Calculated properties

- a free-standing (011) film of 8 cation layers cut from polar orthorhombic (Pca21) Hf0.5Zr0.5O2, polar axis c, Hf and Zr in alternate planes, with 1 × (O added as a peroxide) on each face per 37 Å² cell, faces named by its polarization as cut: r²SCAN+rVV10 (remark: not checked against measurements; the film left that phase as it relaxed, and what it became depends on the search; the k-mesh can miss a band edge) ionization energy (IE) of the surface toward which the polarization points 6.45 eV, ionisation potential at the negatively polarised face 6.44 eV, EA of the positively polarized surface 2.29 eV, electron affinity E$_{vac}$ − E$_{C}$ on the side with negative bound polarization charge 2.28 eV, computed band gap E$_{g}$ (counting any surface states) 4.16 eV
- bare (111)-oriented Rh, band of the antisymmetric N-H stretch of NH2 bonded to N and Rh (one mode per cell) at the reacting site after the step N2H4 → NHNH2* + H* (N2H4 dissociates at a bond to H), supercell cross-section 1.0 nm²: DFT-PBEsol (remark: the product may have lower forms) d$_{avg}$ of the bonds involved in the stretching mode 1.031 Å
- amorphous SiO$_{2}$ capped with amorphous HfO$_{2}$, interstitial O (charge -2; 1.4 Å into the amorphous SiO2 from the interface; nearest its centre are O at 0.0 Å, Si at 1.6 Å and Hf at 2.0 Å) in a stack: PBEsol on HSE06 geometries (remark: atoms' shifts narrowly missed their lab check; one small model of the interface; includes a wider rearrangement of the stack; a lower structure may be missing) average initial-state O 1s BE shift due to the defect for 2 atoms 3.5 Å from its center -0.25 eV, initial-state shift in the 4f binding energy of one hafnium atom caused by the defect centered 3.8 Å away -0.31 eV, initial-state shift in the 2p binding energy of one silicon atom caused by the defect centered 4.0 Å away -0.49 eV
- aqueous [Mn(C2H3O2)2(H2O)3], octahedral, sextet, ligand bound by 3 carboxyl O; ligand, in any protonation state: acetate: ωB97M-V/SMD//B3LYP-D4 with 12 explicit outer waters (remark: a structure keeps a stray imaginary mode) Σq_IAO(outer H2O) -0.02 e
- 2H-WSe2 (P63/mmc), Cl on Se's site next to P on Se's site, 2H polytype, at the measured lattice, charge 0, C3v symmetry, local vibrational mode: the highest of 2: RPBE harmonic vibrational frequency 375 cm-1
- initially clean beta-Si$_{3}$N$_{4}$(10$\bar{1}$0) after adsorption of 3.0 × 10¹⁴ HBr molecules/cm², 1.32 nm^2 surface supercell: RPBE//r²SCAN+rVV10 (remark: a rebuilt layer, which a real surface needn't reach) shift of the vacuum level from the unmodified surface, relative to the potential deep in the slab -0.43 eV
- zincblende GaAs, zirconium on the gallium site, charge-state-specific ground-state geometry: hybrid DFT (HSE06) V$_{rel}$ (q = 0) 13.8 Å^3, minimum dE_f/dε over defect orientations for biaxial tensile strain in the (001) plane, charge state 0 -85 meV/%, (dE_f/dε_∥)_max over orientations, (001) biaxial strain, tension positive, q = 0 -44 meV/%, dE_f/dε for uniaxial stress ∥ [110] (ε > 0 in tension, q = 0, min. over orientations) -42 meV/%, highest slope of formation energy vs. tensile strain among defect orientations, uniaxial stress along [110], charge 0 -21 meV/%
- amorphous In-Zn oxide (In:Zn = 2:1), In atom (with a share of the trapped electrons; neighbours O at 2.11, 2.17 and 2.18 Å; nearest metal In at 2.99 Å; 1.66 Å from the defect) at an O vacancy (charge 0; the missing O was bonded to 4 In; nearest metals In at 1.7 Å, In at 2.4 Å, In at 2.5 Å, In at 2.8 Å and Zn at 3.7 Å): DFT (r2SCAN) (remark: a learned potential made the glass; includes a lasting rearrangement of the glass) increase in s-electron count within the atomic sphere relative to the same atom without the defect 0.20
- a parallel bilayer of MoSi2N4 in AbBcBbA BcCaCcB stacking, under a vertical pressure of 1 GPa, sites lettered from the bottom, anions in capitals: DFT (LDA) (remark: not checked against measurements) computed band gap E$_{g}$ 1.54 eV
- GaP (No. 216), substitutional Si on the Ga site at the Ga core of a Lomer dislocation, Burgers vector 1/2⟨110⟩, line along ⟨110⟩, glide plane (001), core structure: 5/7 ring, one defect per 15.4 Å of line: DFT (r2SCAN) (remark: this method missed its lab check in Si; includes the potential of a charged line, which depends on the cell; the crystal between the cell's cores is strongly sheared) defect–dislocation interaction energy, attraction counted as positive, Fermi energy 0.34 eV above the valence band edge 1.13 eV, defect–dislocation interaction energy, attraction counted as positive, Fermi energy 1.14 eV above the valence band edge 1.13 eV
- interstitial C near the nitrided SiO$_{2}$/4H-SiC(11$\bar{2}$0) interface, d = 0.1 Å from interface 2 (a-SiO$_{2}$ side), H_1N_1Si_1 neighbour shell at q = +2, O_1Si_2 at q = -2: HISS (remark: one site in one model; one charge is only metastable; includes a wider rearrangement of the stack; its rebonding leaves an atom further out short of a bond; not converged with the cell's size; the same calculation in HSE06 missed its lab check) E$_{t}$ − E$_{v}$ (-1/-2), 4H-SiC 3.69 eV
- a-GaZnO (Ga:Zn = 1:2), Ga atom (neighbours O at 1.85, 1.86 and 1.93 Å; H at 1.54 Å; nearest metal Ga at 3.03 Å; 1.54 Å from the defect) at an O vacancy holding one H (charge -1; as H on metal; the missing O was bonded to 1 Ga and 3 Zn; nearest metals Zn at 1.8 Å, Zn at 1.9 Å, Zn at 1.9 Å, Ga at 2.3 Å and Zn at 3.2 Å): HSE06 ΔSCF on r²SCAN geometries (remark: not checked against measurements; a learned potential made the glass; metals trap two of the electrons, and in HSE06 such forms are almost never as stable as charge +1; without the cell's charged background, about 0.2 eV higher per unit of positive charge) XPS chemical shift ΔE$_{b}$ of the Ga 2p level relative to its mean in the defect-free film -0.36 eV